DFT results

With r2SCAN+rVV10, we obtain for the reaction C2H5S* + H2O → EtSH + OH* at a full inhibitor layer of ethanethiol (bound by EtSH → C2H5S* + ½ H2; 6.1 per nm²) on clean Cu(111) surface (in-plane cell area 1.48 nm²) a dTS(H–S) of the bond formed in the reaction of 1.46 Å, a dTS(O–H) of the bond cleaved in the reaction of 1.44 Å, a smallest of the 3 scissile sulfur–copper bond distances at the transition state of 2.39 Å, a longest sulfur–copper distance in the transition state among the 3 such bonds broken in the reaction of 3.44 Å, a minimum possible magnitude of the transition state's imaginary frequency of 201 cm-1 and a zero-point vibrational energy (ZPVE) correction to the transition-state energy vs separated reactants of -0.02 eV.